HfB (space group Fm-3m), on the lattice of HfC / optB88-vdW (remark: doubtful) / elastic constant C44 67.90 GPa
MnFeNi6 (space group P4/mmm) / SevenNet-0 (machine-learned potential) / elastic constant C44 76.17 GPa
trigonal PbGe2Te3 (space group P-3m1, No. 164) / PET-MAD-S 1.6 (machine-learned potential) / elastic constant C44 47.01 GPa / Poisson's ratio (Hill average) 0.231 / longitudinal speed of sound in a polycrystal 3.455 km/s / transverse speed of sound in a polycrystal 2.043 km/s / elastic Debye temperature 218.3 K
Hf2P (space group P-62m) / SevenNet-0 (machine-learned potential) / elastic constant C44 67.04 GPa / Poisson's ratio (Hill average) 0.339 / longitudinal speed of sound in a polycrystal 4.250 km/s / transverse speed of sound in a polycrystal 2.098 km/s / elastic Debye temperature 267.4 K
tetragonal Ta2NbCo9 (space group P4/mmm, No. 123) / MACE-MPA-0 (machine-learned potential) / elastic constant C44 149.4 GPa
cubic HfN (space group Fm-3m, No. 225), using the TiN cell parameters / GGA-PBE / elastic constant C44 142.6 GPa / Poisson's ratio (Hill average) 0.309 / longitudinal speed of sound in a polycrystal 7.471 km/s / transverse speed of sound in a polycrystal 3.926 km/s / elastic Debye temperature 615.4 K [experimental value: unstrained HfN (B1, Fm-3m): Debye temperature = 421 K (calorimetric, computed per mole of metal atoms, not per mole of all atoms, low-temperature specific heat); unstrained HfN (cubic, Fm-3m): Poisson's ratio = 0.25]
rhombohedral SnSi3 (space group R-3m, No. 166), using the GeSi3 cell parameters / MACE-MPA-0 (machine-learned potential) / elastic constant C44 17.44 GPa / Poisson's ratio (Hill average) 0.412 / longitudinal speed of sound in a polycrystal 6.077 km/s / transverse speed of sound in a polycrystal 2.351 km/s / elastic Debye temperature 287.4 K
trigonal Ga5Sc3N8 (space group P3m1, No. 156) / PET-OMat-S (machine-learned potential) / elastic constant C44 52.40 GPa / Poisson's ratio (Hill average) 0.304 / longitudinal speed of sound in a polycrystal 7.051 km/s / transverse speed of sound in a polycrystal 3.738 km/s / elastic Debye temperature 530.8 K
Au4NBr (space group P-43m) / GGA-PBEsol / elastic constant C44 3.35 GPa / Poisson's ratio (Hill average) 0.482 / longitudinal speed of sound in a polycrystal 2.719 km/s / transverse speed of sound in a polycrystal 0.509 km/s / elastic Debye temperature 61.81 K
rhombohedral CdPbSSe (space group R3m, No. 160) / SevenNet-0 (machine-learned potential) / elastic constant C44 21.40 GPa / Poisson's ratio (Hill average) 0.366 / longitudinal speed of sound in a polycrystal 3.353 km/s / transverse speed of sound in a polycrystal 1.539 km/s / elastic Debye temperature 176.1 K
cubic ZrC / GGA-PBE / elastic constant C44 153.6 GPa / Poisson's ratio (Hill average) 0.205 / longitudinal speed of sound in a polycrystal 8.198 km/s / transverse speed of sound in a polycrystal 4.992 km/s / elastic Debye temperature 697.0 K [experimental value: C44 = 160 GPa (rock salt (B1)), Poisson's ratio = 0.19 (298 K), longitudinal speed of sound = 8.24 km/s (298 K), Debye temperature = 649 K (calorimetric, per gram-atom of alloy, low-temperature heat capacity)]
Ge2SSe (space group P4/mmm) / PW91 / elastic constant C44 25.07 GPa